VMn₄Ru [C2], Ru-99 Mossbauer data / DFT (r2SCAN) / ruthenium isomer shift referenced to metallic ruthenium -0.24 mm/s / ruthenium nuclear quadrupole coupling e²Qq 0.26 mm/s / ruthenium electric field gradient (Vzz) 3.32 ×10²¹ V/m² / EFG asymmetry (Ru) 0.11
MgMn₃Ru₃As₄ [P-6m2], Ru-99 Mossbauer data / DFT (r2SCAN) / ruthenium isomer shift referenced to metallic ruthenium -0.61 mm/s / ruthenium nuclear quadrupole coupling e²Qq 0.37 mm/s / ruthenium electric field gradient (Vzz) 4.77 ×10²¹ V/m² / EFG asymmetry (Ru) 0.95
VRuAg₂ [P4/nmm], Ru-99 Mossbauer data / DFT (r2SCAN) / ruthenium isomer shift referenced to metallic ruthenium -0.08 mm/s / ruthenium nuclear quadrupole coupling e²Qq 0.32 mm/s / ruthenium electric field gradient (Vzz) 4.18 ×10²¹ V/m² / EFG asymmetry (Ru) 0.00
CrMnRu [Imma], 99Ru Mössbauer spectrum / DFT (r2SCAN) / ruthenium isomer shift referenced to metallic ruthenium -0.13 mm/s / ruthenium nuclear quadrupole coupling e²Qq -0.11 mm/s / ruthenium electric field gradient (Vzz) -1.43 ×10²¹ V/m² / EFG asymmetry (Ru) 0.89
ScRuB₄ [Pbam], Ru-99 Mossbauer data / DFT (r2SCAN) / ruthenium isomer shift referenced to metallic ruthenium -0.20 mm/s / ruthenium nuclear quadrupole coupling e²Qq 0.28 mm/s / ruthenium electric field gradient (Vzz) 3.67 ×10²¹ V/m² / EFG asymmetry (Ru) 0.73
CaRu(BO₃)₂ [R-3], Ru-99 Mossbauer data / DFT (r2SCAN) / ruthenium isomer shift referenced to metallic ruthenium -0.30 mm/s / ruthenium nuclear quadrupole coupling e²Qq 1.71 mm/s / ruthenium electric field gradient (Vzz) 22.1 ×10²¹ V/m² / EFG asymmetry (Ru) 0.16
MgRuRhSn [F-43m], Ru-99 Mossbauer data / DFT (r2SCAN) / ruthenium isomer shift referenced to metallic ruthenium -0.70 mm/s / ruthenium nuclear quadrupole coupling e²Qq 0.00 mm/s
La₂RuSn₂ [C2/m], Ru-99 Mossbauer data / DFT (r2SCAN) / ruthenium isomer shift referenced to metallic ruthenium -0.56 mm/s / ruthenium nuclear quadrupole coupling e²Qq -0.37 mm/s / ruthenium electric field gradient (Vzz) -4.79 ×10²¹ V/m² / EFG asymmetry (Ru) 0.68
Sr₂ZnRuO₆ [P2₁/c], Ru-99 Mossbauer data / DFT (r2SCAN) / ruthenium isomer shift referenced to metallic ruthenium 0.29 mm/s / ruthenium nuclear quadrupole coupling e²Qq -0.09 mm/s / ruthenium electric field gradient (Vzz) -1.15 ×10²¹ V/m² / EFG asymmetry (Ru) 0.21
Ac3Ru2O10 [C2/m], 99Ru Mössbauer spectrum / DFT (r2SCAN) / ruthenium isomer shift referenced to metallic ruthenium 0.18 mm/s / ruthenium nuclear quadrupole coupling e²Qq -0.59 mm/s / ruthenium electric field gradient (Vzz) -7.64 ×10²¹ V/m² / EFG asymmetry (Ru) 0.92
Ca2Ru2GeSi [P4mm], 99Ru Mössbauer spectrum / DFT (r2SCAN) / ruthenium isomer shift referenced to metallic ruthenium -0.39 mm/s / ruthenium nuclear quadrupole coupling e²Qq 0.70 mm/s / ruthenium electric field gradient (Vzz) 9.08 ×10²¹ V/m² / EFG asymmetry (Ru) 0.16
HfRuIrZn [F-43m], Ru-99 Mossbauer data / DFT (r2SCAN) / ruthenium isomer shift referenced to metallic ruthenium -0.45 mm/s / ruthenium nuclear quadrupole coupling e²Qq 0.00 mm/s
Sc3Ru3BP2 [P-62m], 99Ru Mössbauer spectrum / DFT (r2SCAN) / ruthenium isomer shift referenced to metallic ruthenium -0.30 mm/s / ruthenium nuclear quadrupole coupling e²Qq 0.41 mm/s / ruthenium electric field gradient (Vzz) 5.31 ×10²¹ V/m² / EFG asymmetry (Ru) 0.70
Mg₆RuZn₁₂ [R-3], Ru-99 Mossbauer data / DFT (r2SCAN) / ruthenium isomer shift referenced to metallic ruthenium -0.43 mm/s / ruthenium nuclear quadrupole coupling e²Qq -0.37 mm/s / ruthenium electric field gradient (Vzz) -4.78 ×10²¹ V/m² / EFG asymmetry (Ru) 0.00
LaMnRuGe2 [I-4m2], 99Ru Mössbauer spectrum / DFT (r2SCAN) / ruthenium isomer shift referenced to metallic ruthenium -0.43 mm/s / ruthenium nuclear quadrupole coupling e²Qq -0.11 mm/s / ruthenium electric field gradient (Vzz) -1.36 ×10²¹ V/m² / EFG asymmetry (Ru) 0.00
HfNiRuZn [Pmmm], Ru-99 Mossbauer data / DFT (r2SCAN) / ruthenium isomer shift referenced to metallic ruthenium -0.27 mm/s / ruthenium nuclear quadrupole coupling e²Qq -0.73 mm/s / ruthenium electric field gradient (Vzz) -9.47 ×10²¹ V/m² / EFG asymmetry (Ru) 0.40